Computed values

DFT (r2SCAN) gives HgMgS2 (space group P3m1) an α_V/3 at 1000 K of 5.6 ppm/K and an α_V/3 at 1300 K of 5.6 ppm/K.
DFT (r2SCAN) predicts that MgHfN2 (space group R-3m) (at 300 K) has a lattice contribution to the thermal conductivity of 18 W/(m·K), an isotopically pure lattice thermal conductivity of 19 W/(m·K), a lattice contribution to the thermal conductivity with 100 nm grains of 11 W/(m·K), a lattice thermal diffusivity α_L of 6.5 mm²/s, an isochoric heat capacity per unit volume of 2.81 MJ/(m³ K) and a heat-capacity-weighted relative anharmonic linewidth (% of phonon frequency) of 1.9.
r²SCAN+SOC predicts that p-type carriers in LN-type SnZnO3 has a thermopower at 600 K for a doping level of 1e+18 cm⁻³ of 827 uV/K, a thermopower at 600 K for a doping level of 1e+19 cm⁻³ of 629 uV/K, a thermopower at 600 K for a doping level of 1e+20 cm⁻³ of 431 uV/K and a thermopower at 600 K for a doping level of 1e+21 cm⁻³ of 236 uV/K.
r²SCAN+SOC gives p-type carriers in AlScBi2O6 (space group P21/c) a thermopower at 600 K for a doping level of 1e+18 cm⁻³ of 695 uV/K, a thermopower at 600 K for a doping level of 1e+19 cm⁻³ of 497 uV/K, a thermopower at 600 K for a doping level of 1e+20 cm⁻³ of 302 uV/K and a thermopower at 600 K for a doping level of 1e+21 cm⁻³ of 129 uV/K.
r²SCAN+U predicts that Mn2Ba3O6 (space group I4/mmm) (evaluated at temperature T = 300 K) has a frequency ω at which the normalized cumulative κ_L reaches 50% of 61 cm-1 and a frequency ω at which the normalized cumulative κ_L reaches 90% of 257 cm-1.
r²SCAN+SOC gives conduction electrons in SnAlAgS4 (space group Imma) (remark: The undoped crystal's own electrons and holes change the coefficient by 10 μV/K or more up to 10¹⁸ per cm³ at 900 K, and the second set's often at heavier doping and lower temperature too. Those values hang on the gap, and on giving electrons and holes the same relaxation time. r2SCAN usually makes a gap too narrow. HSE06 gives these bands a gap of 1.41 eV) a thermopower at 600 K for a doping level of 1e+18 cm⁻³ of -406 uV/K, a thermopower at 600 K for a doping level of 1e+19 cm⁻³ of -217 uV/K and a thermopower at 600 K for a doping level of 1e+20 cm⁻³ of -86 uV/K.
DFT (r2SCAN) predicts that TbNiAl (space group P-62m) has a TCR at room temperature of 0.36 % per K, a specific electrical resistance at 77 K of 8.1 micro-ohm cm, a 8 nm wire resistivity at room temperature along the best of three axes of 32 micro-ohm cm, a current-weighted electron mean free path at room temperature of 3.4 nm, a τ_Drude (300 K) of 7.9 fs and an electronic heat conductivity λ_e at room temperature by the Wiedemann–Franz–Lorenz law of 16 W/(m·K).
DFT (r2SCAN) predicts that huntite-type ErAl3B4O12 has an average Er vibrational frequency ω_av of 121 cm-1, an average Al vibrational frequency ω_av of 424 cm-1, an average B vibrational frequency ω_av of 920 cm-1 and an average O vibrational frequency ω_av of 555 cm-1.